DFT results

With r²SCAN, we obtain for Y2Au3Zn4Ga [P-4m2] an absorptive part of the interband relative permittivity at 0.5 eV of 96, an absorptive part of the interband relative permittivity at 0.75 eV of 48, an absorptive part of the interband relative permittivity at 1 eV of 33, an absorptive part of the interband relative permittivity at 1.25 eV of 20, an absorptive part of the interband relative permittivity at 1.5 eV of 14 and an absorptive part of the interband relative permittivity at 2 eV of 8.8.

With r²SCAN, we obtain for Sc$_{5}$Cu$_{2}$Te [I4/mcm] a hyperbolic window width of 0.00 eV and an avg. Im ε$_{inter}$ for λ from 800 to 2500 nm of 39.